DFT results

We ran HSE12+SOC on 9R perovskite barium metasilicate and found that its calculated Eg is 5.89 eV.

We ran SevenNet-0 (machine-learned potential) on VMoC2 (R3m) and found that its average volume per atom is 9.8 Å³/atom.

We ran r2SCAN on MgBiO3 (R-3) ((10-10) in-plane biaxial strain of -1%) and found that its energy relative to the unstrained structure is 2.074 meV atom⁻¹ and its average in-plane stress (tensile positive) is -2.480 GPa.

When Sr2ZrTiN4 (P4mm) is calculated with LDA (remark: doubtful), the average electron effective mass is 0.27 m₀.